compound & case & method & isotropic HFCC for ¹³C [MHz] & dipolar ¹³C hyperfine coupling constant T (A∥ = a_iso + 2T) [MHz] & integrated spin magnetization in the atom's Voronoi volume [electrons] & l = 0 projected spin population in the atom's PAW sphere [electrons] & site-projected net spin of p character (PAW sphere) [electrons] \\
\hline
4H-CSi & N interstitial, 4H polytype, charge 0, spin 1/2, about Cs symmetry, nucleus: C with 1 N at 1.37 Å and 2 Si at 1.79 Å, with the most spin & hybrid DFT (HSE06) & 64.6 & 64.2 & 0.664 & 0.021 & 0.348 \\